When ordered Si₁.₅Ge₁.₅N₄ (Pm, #6) (+1.2% isotropic strain within the (001) plane) is calculated with PBE, the average volume per atom is 12 Å3/atom. We ran SCAN on Ni₂Ga₃ (P3̄m1, #164) and found that its D(E) averaged from about 0.2 eV below to about 0.2 eV above EF is 0.246 states/eV per atom. We ran SevenNet-0 (machine-learned potential) on La4BiSb3 (Pm-3m) (-2.25% uniaxial strain along [001]) and found that its strain energy per atom is 6.193 meV/atom and its uniaxial stress σ (positive in tension) is -2.569 GPa. When tricalcium tungstate (R3̄, #148) (-1% isotropic strain within the (0001) plane) is calculated with r2SCAN, the (0001) out-of-plane strain is 1.067 %. We ran PBE on Mo4Te3 (R-3m) (+0.8% biaxial strain in the (0001) plane) and found that its D(E) averaged from about 0.2 eV below to about 0.2 eV above EF is 0.745 states/eV per atom, its strain energy per atom is 1.256 meV/atom and its mean in-plane stress (negative in compression) is 1.577 GPa. We ran PBE on Cd₃Cu₃P₄ (P4̄2m, #111) (under an applied pressure of 6 GPa) and found that its average volume per atom is 18 Å3/atom. We ran GFN1-xTB (tight binding) on B₂NP (R3m, #160) (+1.5% biaxial strain parallel to (0001), zero out-of-plane strain) (remark: without LO-TO splitting) and found that its highest optical phonon frequency at Γ is 934 cm⁻¹. When ordered Mg₀.₅Zn₀.₅O (Cm, #8) (-1% isotropic strain within the (100) plane) is calculated with r2SCAN, the longest center-to-vertex distance in the Zn coordination polyhedron is 1.985 Å and the (100) out-of-plane strain is 1.054 %. We ran PBE on rock-salt rubidium bromide (Fm3̄m, #225) and found that its density is 3.173 g/cm3, its mean NN distance is 3.511 Å, its unit-cell parameter a is 7.022 Å and its mean distance between the bromine site and the 6 closest atoms is 3.511 Å. As measured, it has a density of 3.35 g/cm³ (face-centred cubic) and a = 6.889 Å (fcc, 298 K). When Ni₃Sb (P6₃/mmc, #194) is calculated with revPBE, the D(E) averaged from about 0.2 eV below to about 0.2 eV above EF is 0.776 states/eV per atom. When Li₂V₃O₇ (Fmmm, #69) is calculated with r2SCAN, the largest local magnetic moment (spin contribution) is 1.080 Bohr magnetons. We ran HSE06@PBE on Ca₃BN₃ (P4/mmm, #123) (ε_[100] = +1.5%, uniaxial) and found that its computed minimum direct band gap is 1.564 eV. We ran PBEsol on ordered Sn₀.₂₅Ge₀.₇₅ (R3m, #160) (-1% isotropic strain within the (112̄0) plane) and found that its D(E) averaged from about 0.2 eV below to about 0.2 eV above EF is 0.063 states/eV per atom, its strain energy per atom is 2.117 meV/atom and its mean in-plane stress (negative in compression) is -1.262 GPa. When GaAl2BN4 (Cm) is calculated with PBEsol, the computed bandgap is 3.4 eV. We ran PBEsol on InGa₅P₃Sb₃ (Cm, #8) and found that its mean distance between the phosphorus site and the 4 closest atoms is 2.434 Å. We ran PBE on Zr₂GeSiO₈ (I4̄, #82) and found that its computed minimum direct band gap is 4.131 eV.